Calculated properties

According to HSE, CsSnBi (P63mc) has a calculated E_gap of 0.27 eV.

According to HSE, AuNaTe (P63/mmc) has a calculated E_gap of 0.00 eV.

At the r²SCAN level, Ga6Fe6Ti (Immm) shows a calculated E_gap of 0.00 eV.

According to r²SCAN+rVV10, Mn4RbAsSe3 (Cmcm) has a calculated E_gap of 1.50 eV.

At the HSE level, FeNi2LiO4 (P2/m) shows a calculated E_gap of 2.78 eV.

According to HSE, IrAsTe (P213) has a calculated E_gap of 1.45 eV.

At the r²SCAN level, Ni2Mg3O6 (C2) shows a calculated E_gap of 0.74 eV.

According to r²SCAN, La3CBi (Pm-3m) has a calculated E_gap of 0.00 eV.

According to r²SCAN, Rh2Ta (Pnma) has a calculated E_gap of 0.00 eV.

At the r²SCAN level, CsCd2PBr2 (P-4m2) shows a calculated E_gap of 1.83 eV.

At the r²SCAN+rVV10 level, BaHF3 (P21/m) shows a calculated E_gap of 8.15 eV.

At the HSE level, copper(I) tetrathiophosphate (Cu3PS4) (I-42m) shows a calculated E_gap of 2.13 eV.